Computed values

Calculations on In on Al's site in wurtzite AlN (P63mc) (neutral, 1e20 defects/cm³, 300 K, relaxation-time approximation) with HSE06 (partly with r2SCAN force constants) + T-matrix and Boltzmann transport (remark: the same calculation in r2SCAN missed its lab check) yield a phonon frequency (below which 50% of the heat is carried) of 6.4 THz and a phonon mean free path (below which 50% of the heat is carried) of 66 nm. Calculations on the reaction MoCl4* + H2 → MoHCl3* + HCl on hydroxylated monoclinic ZrO2(-111), with 4.5 bridging OH per nm², carrying the product of MoCl5 → MoCl4* + Cl* (1.33 nm² cell, gas at 10 Pa) with transition-state theory on ωB97M-V//r2SCAN+rVV10 (remark: not checked against measurements; an unconfirmed saddle; the precursor's own reaction is doubtful; the reference surface relaxed to a lower form; with estimated vibrations) yield a log10 of the net rate per site in s⁻¹, ignoring competing reactions (150 °C) of -17.0, a log10 of the net rate per site in s⁻¹, ignoring competing reactions (250 °C) of -13.2, a log10 of the net rate per site in s⁻¹, ignoring competing reactions (350 °C) of -10.6 and a log10 of the net rate per site in s⁻¹, ignoring competing reactions (450 °C) of -8.7. With optB88-vdW//rev-vdW-DF2, we obtain for the AlH(CH₃)₂ + TiF₄ → AlH(CH₃)₂F + TiF₃ reaction with all species adsorbed on Al-terminated Al₃Ti(110) (remark: the same calculation in rev-vdW-DF2 missed its lab check) an activation barrier from the separately adsorbed reactants of 0.74 eV. Calculations on Pca2₁ ZrO₂ with 6.25% Sb on cation sites, compensated by vacancies on 1.56% of O sites (stress-free, Zr₃₀Sb₂O₆₃ SQS supercell, one configuration) with r2SCAN+rVV10 yield a mean static permittivity (at fixed strain) of 25.9, a static permittivity along the long axis a (at fixed strain) of 22.9, a static permittivity along b (at fixed strain) of 27.3 and a static permittivity along the polar axis c (at fixed strain) of 27.4. With HSE06-D3(BJ)//r2SCAN+rVV10, we obtain for the etch step (*O)Si(CH3)3 + H2O(g) → *OH + Si(CH3)3(OH)(g) (H2O breaking the last Si-O back bond) on TMS-capped α-cristobalite SiO₂(101) (2.4 OTMS/nm², 2.4 OH/nm²) (surface area of 1.63 nm² per cell) (remark: not checked against measurements) an adsorption energy before reaction (negative if bound) of -0.75 eV, a reaction energy (from the separated reactants to the separated products) of 0.22 eV, a reaction energy (from the separated reactants to the adsorbed products, before desorption) of -0.72 eV and a desorption energy of the gaseous product of 0.94 eV. With rev-vdW-DF2, we obtain for CH₃NC(CH₃)NC* dissociation into CH₃CNCH₃* and CN* on Cu(111) (remark: this method missed its lab check) an activation barrier from the adsorbed reactant of 1.36 eV. With DFT (r2SCAN), we obtain for a Zn atom (bonded to 4 O; 3.73 Å from the defect) at an O vacancy holding one H (charge +1; as H on metal; the missing O was bonded to 3 In and 1 Ga; nearest metals Ga at 1.8 Å, In at 2.4 Å, In at 2.5 Å, In at 2.5 Å and Ga at 3.6 Å) in a-InGaZnO (In:Ga:Zn = 2:1:2) (remark: such values missed their lab check; a learned potential made the glass) a quadrupole coupling C_Q of ⁶⁷Zn of 18.4 MHz and a field-gradient asymmetry η of 0.46. With DFT (r2SCAN), we obtain for the 24 Zn atoms in amorphous InGaZnO₄ with a low mass density of 4.75 g cm⁻³ (defect-free, melt-quenched sample 3) (remark: such values missed their lab check; a learned potential made the glass) a mean size of the quadrupole coupling C_Q of ⁶⁷Zn (over all) of 25.4 MHz and a mean size of the quadrupole coupling C_Q of ⁶⁷Zn (over the 22 bonded to 4 O) of 25.0 MHz.